amorphous InGaZnO4 (cooled at 3 K/ps), O atom (neighbours Ga at 1.84 Å (which has 4 O), Ga at 1.86 Å (4 O), In at 2.18 Å (5 O)), defect-free, quenched sample 3
functional: HSE06 ΔSCF on r2SCAN geometries
remark: not checked against measurements; a learned potential made the glass
O 1s core-level binding energy shift relative to the O average in the defect-free film: 0.44 eV